Simulation summary

rhombohedral AlLaO3, H_{i}-H_{i}, q = 0 by r2SCAN → average net Bader charge of 4 oxygen atoms at a distance of 4.2 Å from the defect centre -1.55 e
cubic Y2O3 (Ia-3), Al on Y's site next to Al on Y's site, charge 0, on the Y site with 6 O at 2.25 to 2.33 Å and the Y site with 6 O at 2.28 Å by r2SCAN → q_Bader(O) for one atom 2.8 Å from the defect center (higher of 2 distinct values at this distance) -1.52 e, q_Bader(O) for one atom 3.4 Å from the defect center -1.43 e, q_Bader(O) for one atom 3.6 Å from the defect center -1.53 e, q_Bader(O) for one atom 3.7 Å from the defect center -1.54 e, q_Bader(O) for one atom 3.8 Å from the defect center -1.56 e, average net Bader charge of 2 yttrium atoms at a distance of 4.3 Å from the defect centre 2.21 e
alpha-Al2O3 (No. 167), Cl_{O}-Ga_{Al}, q = -1 by r2SCAN → q_Bader(O) for one atom 2.1 Å from the defect center -1.64 e, q_Bader(O) for one atom 2.2 Å from the defect center -1.64 e, average net Bader charge of 2 oxygen atoms at a distance of 2.4 Å from the defect centre -1.65 e, q_Bader(Al) for one atom 2.4 Å from the defect center 2.50 e, q_Bader(Al) for one atom 2.6 Å from the defect center 2.51 e, q_Bader(O) for one atom 2.7 Å from the defect center -1.68 e
wurtzite OZn, Ag_{Zn}-Ga_{Zn}, q = 0 by r2SCAN → q_Bader(O) for one atom 3.7 Å from the defect center -1.23 e, q_Bader(Zn) for one atom 4.2 Å from the defect center 1.27 e, average net Bader charge of 5 zinc atoms at a distance of 4.3 Å from the defect centre 1.27 e, q_Bader(Zn) for one atom 4.8 Å from the defect center 1.27 e
(101) surface of α-cristobalite SiO2 with a single-silanol density of 4.9 nm⁻², surface O atom (bonded to Si, and to Si of the adsorbate; 0.1 Å above the adsorbate-free surface's top heavy atom) beside the adsorbed product of the step O-SiH(NMe2)2* + H2O2 → O-Si(NMe2)2(OH)* + H2O (earlier: SiH(NMe2)3 binds at O-H and loses NMe2 as HNMe2), adsorbate coverage of 0.61 per nm² by r²SCAN on r²SCAN+rVV10 geometries (remark: the product may have lower forms) → Q_Bader of O (ground state) -1.64 e, QTAIM charge of O in the presence of the core hole, including the hole's charge -0.91 e
HfZrO4 (Pc), C on O's site next to W on Hf's site, polar orthorhombic phase, Hf and Zr in alternate (001) planes, charge -2, on the O site with 2 Hf at 2.13 to 2.25 Å and 2 Zr at 2.13 to 2.26 Å by r2SCAN → average net Bader charge of 2 oxygen atoms at a distance of 2.2 Å from the defect centre -1.29 e, q_Bader(Hf) for one atom 2.6 Å from the defect center 2.55 e, q_Bader(Zr) for one atom 2.6 Å from the defect center 2.58 e, q_Bader(O) for one atom 2.6 Å from the defect center -1.32 e, q_Bader(O) for one atom 2.7 Å from the defect center -1.30 e, q_Bader(O) for one atom 2.8 Å from the defect center -1.27 e
clean MgO(100), surface O atom (bonded to 5 Mg, and to Al of the adsorbate; 0.3 Å above the adsorbate-free surface's top heavy atom) beside intact adsorbed AlMe2(OiPr), adsorbate coverage of 0.71 per nm² by r²SCAN on r²SCAN+rVV10 geometries → Q_Bader of O (ground state) -1.71 e, QTAIM charge of O in the presence of the core hole, including the hole's charge -0.98 e
monoclinic HfO2, In_{Hf}-S_{O}, charge state +1, at the O site coordinated by 3 Hf at 2.04–2.14 Å by r2SCAN → q_Bader(O) for one atom 3.2 Å from the defect center -1.34 e, q_Bader(Hf) for one atom 3.2 Å from the defect center 2.62 e, average net Bader charge of 3 oxygen atoms at a distance of 3.3 Å from the defect centre -1.31 e, average net Bader charge of 2 oxygen atoms at a distance of 3.5 Å from the defect centre -1.31 e, q_Bader(O) for one atom 3.8 Å from the defect center -1.29 e, q_Bader(O) for one atom 4.5 Å from the defect center -1.34 e
surface-hydroxylated m-ZrO2(-111) (4.5 OH_br/nm²), surface O atom (bonded to H and Zr; accepting an H bond from O; 0.4 Å above the adsorbate-free surface's top heavy atom) beside intact adsorbed H2O2, adsorbate coverage of 0.75 per nm² by r²SCAN on r²SCAN+rVV10 geometries (remark: at best metastable, as a reacted form is lower; a bond of the surface opens) → Q_Bader of O (ground state) -1.28 e, QTAIM charge of O in the presence of the core hole, including the hole's charge -0.78 e
Pt (No. 225), interstitial O at the coherent twin boundary on (111) by r2SCAN → oxygen Bader net charge at the most energetically favourable site within the fault -0.82 e, distance between oxygen and its closest atom at the energetically most favorable site in the fault 2.001 angstrom, oxygen Bader net charge away from the fault (bulk-like site) -0.82 e, nearest-neighbor distance of O far from the fault 1.995 angstrom, relaxation volume at a bulk-like site far from the fault plane 12.3 Å³
bare (010) β-Ga2O3, surface O atom (bonded to 3 Ga; 0.1 Å above the adsorbate-free surface's top heavy atom) beside reacted TaCl5 (split into Cl4Ta (on Ga and O) and Cl (on Ga)), adsorbate coverage of 0.73 per nm² by r²SCAN on r²SCAN+rVV10 geometries (remark: the surface is metastable, as it has a lower form; other products may be lower) → Q_Bader of O (ground state) -1.25 e, QTAIM charge of O in the presence of the core hole, including the hole's charge -0.77 e
hydroxylated hexagonal La2O3(0001) surface at a coverage of 10.0 OH nm⁻², surface O atom (bonded to 3 La, and to Al of the adsorbate; 0.4 Å below the adsorbate-free surface's top heavy atom) beside the adsorbed product of the step O-H* + O-AlMe2* → (O)2AlMe* + CH4 (earlier: AlMe3 monomer binds at O-H and loses Me as CH4), adsorbate coverage of 0.83 per nm² by r²SCAN on r²SCAN+rVV10 geometries (remark: one of several forms of this termination; the surface is metastable, as it has a lower form; the product may have lower forms) → Q_Bader of O (ground state) -1.53 e
pristine aluminum (111) substrate, O atom (bonded to N, and to Al of the surface) of intact adsorbed NO, adsorbate coverage of 0.91 per nm² by r²SCAN on r²SCAN+rVV10 geometries (remark: at best metastable, as a reacted form is lower) → Q_Bader of O (ground state) -0.89 e, QTAIM charge of O in the presence of the core hole, including the hole's charge -0.58 e, increase in the adsorbate's Bader electron population with the core hole (an overestimate of the charge transfer) 0.61
C-type O3Sc2, V_{Sc}-H_{i}, charge 0, on the Sc site with 6 O at 2.08 to 2.16 Å, atom: O with 1 O at 1.51 Å and 3 Sc at 2.17 to 2.31 Å, 4.3 Å from the defect by r2SCAN → QTAIM atomic charge of O in the ground state -0.79 e, Δq_Bader(O) relative to the pristine bulk 0.59 e
bixbyite In2O3 (Ia-3), N on O's site next to Ti on In's site, charge +2, on the In site with 6 O at 2.13 to 2.23 Å by r2SCAN → q_Bader(O) for one atom 3.6 Å from the defect center -1.27 e, average net Bader charge of 2 indium atoms at a distance of 3.7 Å from the defect centre 1.94 e, q_Bader(O) for one atom 3.7 Å from the defect center -1.27 e, q_Bader(O) for one atom 3.8 Å from the defect center -1.27 e, q_Bader(O) for one atom 3.9 Å from the defect center -1.27 e, q_Bader(In) for one atom 3.9 Å from the defect center 1.89 e
chlorinated rutile TiO2(110), with 2.6 terminal Cl and 2.6 bridging Cl per nm², O atom (bonded to Ru, and to Ti of the surface; one of 2 alike) of intact adsorbed RuO4, adsorbate coverage of 0.87 per nm² by r²SCAN on r²SCAN+rVV10 geometries (remark: less sure, as electrons probably drifted into a level that the hole pulls down) → QTAIM charge of O in the presence of the core hole, including the hole's charge -0.51 e, increase in the adsorbate's Bader electron population with the core hole (an overestimate of the charge transfer) 0.57
TiN(001)–amorphous ZrO2–TiN(001) junction with O added at an areal density of 5.2 nm⁻², O atom (bonded to 1 Ti at 1.97 Å and 2 Zr at 2.09 to 2.10 Å; 0.4 Å from the defect's centre; 2.0 Å into the amorphous ZrO2 from the electrode's outer plane) at an O vacancy (2.0 Å into the amorphous ZrO2 from the electrode's outer plane) in a stack by r2SCAN (remark: one small model of the interface; includes a wider rearrangement of the stack; atoms move off their sites; the defect has rebonded away from its first site) → topological (Bader) charge of O in the ground state -1.32 e, screening charge (electrons gained) on the core-hole atom in bands within roughly 1 eV of EF 0.00
clean Ge(100)-p(2×2) surface with asymmetric dimers, O atom (in CO; bonded to C) of reacted W(CO)6 (split into C5O5W (on Ge) and CO (on Ge)), adsorbate coverage of 0.78 per nm² by r²SCAN on r²SCAN+rVV10 geometries (remark: other products may be lower; less sure, as electrons probably drifted into a level that the hole pulls down) → QTAIM charge of O in the presence of the core hole, including the hole's charge -0.70 e, increase in the adsorbate's Bader electron population with the core hole (an overestimate of the charge transfer) 0.72
alpha-quartz GeO2 (P3121), F on O's site next to Hf on Ge's site, charge +1 by r2SCAN → q_Bader(O) for one atom 4.8 Å from the defect center -1.24 e, q_Bader(O) for one atom 6.1 Å from the defect center -1.24 e
pristine palladium (111) substrate, O atom (bonded to H and C; donating an H bond to O) of intact adsorbed hexafluoroacetylacetone (enol), adsorbate coverage of 0.95 per nm² by r²SCAN on r²SCAN+rVV10 geometries → Q_Bader of O (ground state) -1.20 e, QTAIM charge of O in the presence of the core hole, including the hole's charge -0.77 e, increase in the adsorbate's Bader electron population with the core hole (an overestimate of the charge transfer) 0.69
pristine ruthenium (0001) substrate, O atom (bonded to C; one of 3 alike) of intact adsorbed Cr(CO)6, adsorbate coverage of 0.99 per nm² by r²SCAN on r²SCAN+rVV10 geometries (remark: at best metastable, as a reacted form is lower) → Q_Bader of O (ground state) -1.12 e
W(110), with half a layer of O in threefold hollows (2×1), surface O atom (bonded to 3 W, and to Hf of the adsorbate; 0.1 Å above the adsorbate-free surface's top heavy atom; one of 2 alike) beside the adsorbed product of the step Hf(NMe2)4 → Hf(NMe2)3* + NMe2*, coverage 0.88 per nm² by r²SCAN on r²SCAN+rVV10 geometries (remark: the product may have lower forms) → Q_Bader of O (ground state) -1.24 e, QTAIM charge of O in the presence of the core hole, including the hole's charge -0.82 e, spread of initial-state O 1s binding-energy shifts over like sites (maximum minus minimum) 0.28 eV
CNTi2 (No. 141), point defect O_{i}, most stable site, O takes a site of N and pushes that atom out, O next to 6 Ti and 1 C, one N atom moved from its own site to a site of C, host C displaced off the lattice sites by r2SCAN → O Bader charge -1.36 e, O Bader volume 10.4 Å³
Si(100)-(2×1), with one OH and one H on each dimer, and every OH on the same side of the row, surface O atom (bonded to 2 Si; 0.9 Å below the adsorbate-free surface's top heavy atom) beside reacted GeCl4 (split into Cl3Ge (on Si) and Cl (on Si)), coverage 0.85 per nm² by r²SCAN on r²SCAN+rVV10 geometries (remark: the surface is metastable, as it has a lower form; includes a rearrangement of the slab; other products may be lower) → Q_Bader of O (ground state) -1.63 e, QTAIM charge of O in the presence of the core hole, including the hole's charge -0.95 e